an isolated pair of neutral Ga and Sr atoms, lowest electronic state found, relative to the separate atoms by scalar-relativistic CCSD(T) (remark: not checked against measurements) => interaction energy at a separation of 2.6 Å 0.382 eV
α-Al2O3 (space group R-3c), vacancy of Al, charge +1, spin 1, about C1 symmetry, nucleus: O with 3 Al at 1.87 to 1.93 Å, with the most spin, mean of 2 alike by r²SCAN on HSE06 geometries (remark: the state is in doubt; in a test radical the isotropic part was over 25% off the all-electron value) => isotropic ¹⁷O hyperfine constant A_iso -45.8 MHz, oxygen-17 anisotropic hyperfine constant b, defined by A∥ = a + 2b -55.6 MHz
GaAl7N8 (space group Cm), Ni interstitial defect, alloy with an ordered atomic arrangement by hybrid DFT (HSE06) (remark: a lower state may be missing; less sure for a partly filled d or f shell; a charge may not be stable; the host's gap may be too narrow; this method missed its lab check) => charge-state transition level (-2/0) referenced to the VBM 5.06 eV, charge-state transition level (-2/0) under the CBM 0.16 eV
near-interface Si dangling bond (three Si–C back bonds) in model 3 of polar-face 4H-SiC/SiO2 after H addition, in the 4H-SiC, 0.7 Å away from interface 1 with SiO2, Si face (0001) by hybrid DFT (HSE06) (remark: one site in one model) => net spin magnetic moment in charge state 0 0.00 μB
Hf0.75Zr0.25O2 in space group Pca2₁ (No. 29), zero stress, single Hf24Zr8O64 SQS, homogeneous polarization switching via the tetragonal phase by HSE06 on r²SCAN+rVV10 geometries => calculated band gap (at the transition state) 6.16 eV
methylated a-SiO2 (SiOCH model) with 2.8 Si-CH3 and 1.4 OH per nm², reaction O-H* + RuCpEt(CO)2 → O-Ru(C5H5)(CO)2* + C2H6 (RuCpEt(CO)2 = dicarbonyl(cyclopentadienyl)(ethyl)ruthenium) at a full inhibitor layer of bis(dimethylamino)dimethylsilane (bound by SiMe2(NMe2)2 + H* → SiC4H12N* + C2H7N; 0.7 per nm²), A = 1.45 nm², P = 10 Pa by transition-state theory on optB88-vdW//r²SCAN+rVV10 (remark: not checked against measurements; an unconfirmed saddle; one patch of a glass that a learned potential made; the separated products may be too high; the slab may have a lower form; with estimated vibrations) => log10 of the site-normalized net reaction rate in s⁻¹ at 150 °C, with competing channels neglected -16.9, log10 of the site-normalized net reaction rate in s⁻¹ at 250 °C, with competing channels neglected -13.9, log10 of the site-normalized net reaction rate in s⁻¹ at 350 °C, with competing channels neglected -11.9
orthorhombic Pca2_1 Hf0.5Zr0.5O2 with Y and Ge on 6.25% and 3.12% of the cation sites and compensating V_O on 1.56% of the O sites, zero stress, single Zr15Hf14Y2GeO63 SQS, homogeneous polarization switching via the tetragonal phase by r²SCAN+rVV10 => average relative displacement of anions and cations on polarization reversal 0.493 Å, average dynamical charge per anion along the switching path -1.97 e
WC-type TaN by r²SCAN + Boltzmann transport (remark: this method missed its lab check) => ρa(673 K), phonon-limited 69.1 μΩ·cm, phonon-limited electrical resistivity along c at 673 K 129 μΩ·cm, orientationally averaged phonon-limited resistivity at 673 K 81.8 μΩ·cm